Calculated properties

ordered WS0.5Se1.5 (space group P3m1, #156), V(W)^0 (next to 3 S and 3 Se), 24-atom cell, μi = μi(pure element) | PBE+D3(BJ) | ΔEf: 5.3 eV
RhNiAl2 (space group P4/mmm), neutral Ni-on-Al antisite, 32-atom cell, from the pure elements | GGA-PBEsol | ΔEf: 1.4 eV
AgPAsI (space group Pmm2, #25) | LDA (remark: doubtful: it includes the strain energy of another functional's geometry) | formation energy per atom: 0.2 eV per atom
stishovite (silicon(IV) oxide), (001) face, t_film = 6.7 Å | PW91 | electron affinity χ: 4.6 eV [experiment: SiO2 (amorphous): electron affinity = 0.9 eV (300 K, approximate)]
K2GeF6 (space group P-3m1), (10-10) surface, 19.5 Å film | HSE06@PBE | calculated VBM–CBM gap: 8.3 eV
PbAl2S4 (space group Cccm), neutral H interstitial, 28-atom cell, from the pure elements | GGA-PBEsol | ΔEf: 1.8 eV
orthorhombic distrontium silicide(010) surface, t_film = 10.3 Å | GGA-PBE | electron affinity χ: 2.5 eV
intermetallic CaLi2(100) surface (space group I4/mmm, #139), t_film = 9.5 Å | MACE-MPA-0 (machine-learned potential) | surface energy per unit area: 0.4 J/m^2
IrTe2 (space group P-3m1), (10-10) surface, 6.8 Å film | GGA-PBE | surface energy per unit area: 0.5 J/m^2
intermetallic CoNi(11-20) surface (space group R-3m, #166), t_film = 4.9 Å | r2SCAN+rVV10 (remark: doubtful) | spin polarization near the Fermi level: -73.03 %
β-gallium monosulfide (space group P6_3/mmc, #194), 2D sheet, 1L nanosheet | PBEsol+D3 | electron affinity χ: 3.8 eV
tantalum tungsten silicide TaWSi4 (space group Cmmm, #65) | r²SCAN | atomic volume: 14 A^3/atom